DFT results

Task: estimate the ωB97M-V/SMD//B3LYP-D4 with no outer waters result for coordination of the H3SiO4⁻ anion to [Co(H3SiO4)(H2O)5]⁺ in water to yield neutral [Co(H3SiO4)2(H2O)4] and release one H2O (ligand, in any protonation state: silicate) (remark: this method missed its lab check; the method's mean absolute error on like measurements is 8.1 log units).
Answer: log10 of the stability constant at 25 °C 8.3 and ΔrG° at 25 °C -47.1 kJ mol⁻¹

Q: What does LC-ωPBE-D3(BJ)/SMD//B3LYP-D4 with no outer waters give for the reaction of [Pt(H2O)4]²⁺ with C2H3O2⁻ in water to give [Pt(C2H3O2)(H2O)3]⁺ and H2O (ligand, in any protonation state: acetate) (remark: the same calculation in ωB97M-V/SMD missed its lab check; the method's mean absolute error on like measurements is 8.8 log units)?
A: The log10 of the stability constant at 25 °C is 15.5.

Task: estimate the LC-ωPBE-D3(BJ)/SMD//B3LYP-D4 with no outer waters result for the displacement of one H2O from aqueous [La(H2O)9]³⁺ by F⁻ to form [LaF(H2O)8]²⁺ (remark: the same calculation in ωB97M-V/SMD missed its lab check; the method's mean absolute error on like measurements is 8.8 log units).
Answer: log10 of the stability constant at 25 °C 13.4

Q: What does ωB97M-V/C-PCM//B3LYP-D4 with no outer waters give for the aqueous equilibrium [Fe(H2O)6]³⁺ + C2H3N3 ⇌ [Fe(C2H3N3)(H2O)5]³⁺ + H2O (ligand, in any protonation state: 1,2,4-triazole) (remark: the same calculation in ωB97M-V/SMD missed its lab check)?
A: The log10 of the stability constant at 25 °C is 5.5.

Q: What does LC-ωPBE-D3(BJ)/SMD//B3LYP-D4 with no outer waters give for [LaF(H2O)8]²⁺(aq) + F⁻(aq) ⇌ [LaF2(H2O)6]⁺(aq) + 2 H2O (remark: the same calculation in ωB97M-V/SMD missed its lab check; the method's mean absolute error on like measurements is 8.8 log units)?
A: The log10 of the stability constant at 25 °C is 14.3.

Task: estimate the ωB97M-V/SMD//B3LYP-D4 with 12 explicit outer waters plus a DLPNO-CCSD(T) correction found without them result for the aqueous 1:1 reaction of [Co(H2O)6]³⁺ with the SO4²⁻ anion yielding [Co(SO4)(H2O)5]⁺ plus H2O (ligand, in any protonation state: sulfate) (remark: the same calculation in ωB97M-V/SMD missed its lab check; the method's mean absolute error on like measurements is 2.3 log units).
Answer: log10 of the stability constant at 25 °C 10.4

Q: What does r2SCAN-D4/SMD//B3LYP-D4 with 12 explicit outer waters give for the reaction of [Al(H2O)6]³⁺ with NO3⁻ in water to give [Al(NO3)(H2O)5]²⁺ and H2O (ligand, in any protonation state: nitrate) (remark: the same calculation in ωB97M-V/SMD missed its lab check; the method's mean absolute error on like measurements is 1.9 log units)?
A: The log10 of the stability constant at 25 °C is -0.1.

Q: What does ωB97M-V/C-PCM//B3LYP-D4 with no outer waters give for the complex formation equilibrium C3H4N2 + [Co(C3H4N2)(H2O)5]²⁺ ⇌ [Co(C3H4N2)2(H2O)4]²⁺ + H2O in aqueous medium (ligand, in any protonation state: pyrazole) (remark: the same calculation in ωB97M-V/SMD missed its lab check)?
A: The log10 of the stability constant at 25 °C is 3.2.

Q: What does ωB97M-V/SMD//B3LYP-D4 with no outer waters give for the aqueous equilibrium [Au(NH3)3(H2O)]³⁺ + NH3 ⇌ [Au(NH3)4]³⁺ + H2O (remark: this method missed its lab check; the method's mean absolute error on like measurements is 8.1 log units)?
A: The log10 of the stability constant at 25 °C is 16.0 and the ΔrG° at 25 °C is -91.5 kJ mol⁻¹.

Task: estimate the PBE0-D3(BJ)/SMD//B3LYP-D4 with 12 explicit outer waters result for the formation of [Ni(C3H10N2)(H2O)4]²⁺ from [Ni(H2O)6]²⁺ and C3H10N2 with release of 2 H2O in aqueous solution (ligand, in any protonation state: 1,3-diaminopropane) (remark: the same calculation in ωB97M-V/SMD missed its lab check; the method's mean absolute error on like measurements is 2.2 log units).
Answer: log10 of the stability constant at 25 °C 12.9

Q: What does ωB97M-V/SMD//B3LYP-D4 with no outer waters give for the aqueous equilibrium [Ru(H2O)6]³⁺ + C7H4O3²⁻ ⇌ [Ru(C7H4O3)(H2O)4]⁺ + 2 H2O (ligand, in any protonation state: salicylate) (remark: this method missed its lab check; the method's mean absolute error on like measurements is 8.1 log units)?
A: The log10 of the stability constant at 25 °C is 39.0 and the ΔrG° at 25 °C is -222.7 kJ mol⁻¹.

Task: estimate the DLPNO-CCSD(T)/CBS//B3LYP-D4 plus ωB97M-V/SMD solvation with no outer waters result for the reaction of [In(C2H3O2)(H2O)5]²⁺ with C2H3O2⁻ in water to give [In(C2H3O2)2(H2O)4]⁺ and H2O (ligand, in any protonation state: acetate) (remark: the same calculation in ωB97M-V/SMD missed its lab check; the method's mean absolute error on like measurements is 9.5 log units).
Answer: log10 of the stability constant at 25 °C 10.6

Task: estimate the LC-ωPBE-D3(BJ)/SMD//B3LYP-D4 with no outer waters result for the complex formation equilibrium NH3 + [Co(NH3)4(H2O)2]²⁺ ⇌ [Co(NH3)5(H2O)]²⁺ + H2O in aqueous medium (remark: the same calculation in ωB97M-V/SMD missed its lab check; the method's mean absolute error on like measurements is 8.8 log units).
Answer: log10 of the stability constant at 25 °C 3.6

Task: estimate the LC-ωPBE-D3(BJ)/SMD//B3LYP-D4 with no outer waters result for the displacement of 2 H2O from aqueous [Co(H2O)6]³⁺ by one C2H4NO2⁻ anion to form [Co(C2H4NO2)(H2O)4]²⁺ (ligand, in any protonation state: glycinate) (remark: the same calculation in ωB97M-V/SMD missed its lab check; the method's mean absolute error on like measurements is 8.8 log units).
Answer: log10 of the stability constant at 25 °C 33.2

Task: estimate the ωB97M-V/SMD//B3LYP-D4 with 12 explicit outer waters result for the aqueous equilibrium [Y(H2O)8]³⁺ + F⁻ ⇌ [YF(H2O)7]²⁺ + H2O (remark: this method missed its lab check; the method's mean absolute error on like measurements is 1.8 log units).
Answer: log10 of the stability constant at 25 °C 4.5 and ΔrG° at 25 °C -25.5 kJ mol⁻¹

Q: What does r2SCAN-D4/SMD//B3LYP-D4 with no outer waters give for [Ru(H2O)6]³⁺(aq) + C10H8N2(aq) ⇌ [Ru(C10H8N2)(H2O)4]³⁺(aq) + 2 H2O (ligand, in any protonation state: 2,2′-bipyridine) (remark: the same calculation in ωB97M-V/SMD missed its lab check; the method's mean absolute error on like measurements is 8.8 log units)?
A: The log10 of the stability constant at 25 °C is 29.7.